Computed values

DD-r2SCAN predicts that Cd on Hf's site in monoclinic HfO2 (P21/c) (net spin 1 μB at charge -1 and 0 μB at charge -2) (remark: one charge is never the lowest (negative U); the host also self-traps holes; from an extrapolated curve; such barriers missed their lab check, and real ones can be far lower) has an Eb,p (classical, CC diagram, q = -2 before capture) of 0.11 eV.
DFT-r2SCAN gives a vanadium substitutional on silicon in 4H-silicon carbide (at the k site of Si, total magnetic moment 1 μ_B for q = 0 and 2 μ_B for q = -1) (remark: such barriers missed their lab check, and real ones can be far lower) a classical activation energy for electron capture at charge 0, from the CC diagram of 0.23 eV, a Marcus barrier for conduction-band electron capture by the 0 charge state of 0.21 eV, an Eb,p (classical, CC diagram, q = -1 before capture) of 1.65 eV and an Eb (Marcus), hole capture, q = -1 of 1.55 eV.
DFT-r2SCAN gives a vanadium interstitial defect in silicon (Si) (μ_tot(q = +1) = 4 μB, μ_tot(q = 0) = 5 μB) (remark: the spin is unsure; this level is far from its measurements; such barriers missed their lab check, and real ones can be far lower) a classical activation energy for electron capture at charge +1, from the CC diagram of 0.55 eV and a Marcus barrier for conduction-band electron capture by the +1 charge state of 0.39 eV.
DFT-r2SCAN gives a platinum interstitial defect in α-quartz silicon dioxide (P3₂21) (total magnetic moment 1 μB for q = -1 and 0 μB for q = -2, metastable configuration at q = -1) (remark: one charge is never the lowest (negative U); such barriers missed their lab check, and real ones can be far lower) a classical activation energy for electron capture at charge -1, from the CC diagram of 1.36 eV, a Marcus barrier for conduction-band electron capture by the -1 charge state of 1.10 eV and an Eb (Marcus), hole capture, q = -2 of 1.72 eV.
DFT-r2SCAN gives the vacancy-magnesium pair (V_N–Mg_Si) in β-silicon nitride (P6₃/m) (at the N site with 3 Si neighbors (average distance 1.73 Å), spin moment 0 μB in the +1 charge state and 1 μB in the 0 charge state) (remark: a lower electronic state was found; one charge is never the lowest (negative U); the carrier changes its orbital on the way; from an extrapolated curve; such barriers missed their lab check, and real ones can be far lower) a classical activation energy for electron capture at charge +1, from the CC diagram of 0.52 eV.
DFT-r2SCAN gives the vacancy-calcium pair (V_N–Ca_Ga) in gallium(III) nitride (GaN) (μ_tot(q = +1) = 1 μB, μ_tot(q = 0) = 0 μB) (remark: such barriers missed their lab check, and real ones can be far lower) a classical activation energy for electron capture at charge +1, from the CC diagram of 0.33 eV.